Simulation summary

| Compound | System | Theory | Remark | Shortest distance from the molecule's O to the surface's Cu [Å] | Shortest distance from the molecule's Mo to an inhibitor's O [Å] | Height of the precursor's Mo above the undisturbed layer's top heavy atom [Å] | Net Bader charge of the adsorbed molecule [e] |
|---|---|---|---|---|---|---|---|
| bare Cu(111) slab | MoO2Cl2 adsorbed on a full inhibitor layer of ethanol (bound by EtOH → C2H5O* + ½ H2; 4.7 per nm²), 1.48 nm² cell | r2SCAN+rVV10 | the inhibitors move aside, over an unknown barrier | 2.01 | 2.00 | -0.6 | -0.79 |